First-principles data

At the GGA-PBEsol level, K5HBr4 in R-3m (remark: without LO-TO splitting) shows an ω_max(Γ) of 607 cm^-1.
According to PET-OMat-S (machine-learned potential), Al₄PtRu₃ in R-3m has an E_form of -0.81 eV atom⁻¹.
At the r²SCAN level, Al₆Cu₂NiPt in P3m1 (ε_biax = +0.5% in the (0001) plane) shows an atomic volume of 14.8 Å3/atom.
At the rev-vdW-DF2 level, HfZr2NbTe8 in C2/m shows an E_form of -0.74 eV atom⁻¹.
At the MS2 level, CGe₆Si₅ in P3m1 shows an atomic volume of 19.9 Å3/atom.
According to r²SCAN, FeMnNi3 in Cmcm (at 10 GPa) has an atomic volume of 11.0 Å3/atom.
According to AM05, CdCoCsH₆ in P312 (at p = 6 GPa) has an electron effective mass m* of 0.84 mₑ.
According to GGA-PBEsol, Al₄C₅Hf in R-3m has a calculated bandgap of 0.00 eV.